With PET-OMAD-S (machine-learned potential), we obtain for ordered In0.25Ga0.75As [#25] (-0.5% biaxial strain in the (010) plane) a mean atomic volume of 24 Å3/atom.
Calculations on ordered Ge0.5Si2.5N4 [#216] with GFN1-xTB (tight binding) yield a mean atomic volume of 9 Å3/atom.
Calculations on LaIr2Zn2B [#123] with r2SCAN yield a density of states within about 0.2 eV of the Fermi energy of 0.211 states/eV per atom, a ħω_p (directional average) of 2.791 eV, a Drude plasma frequency for light polarized in the basal plane of 2.652 eV, an intraband plasma energy for polarisation parallel to the c axis of 3.049 eV, an orientation-averaged ρλ product of 33.89 10⁻¹⁶ Ω m² and a basal-plane ρλ of 36.16 10⁻¹⁶ Ω m².
With r2SCAN, we obtain for Ca2ThS4 [#65] a computed band gap Eg of 2.8 eV.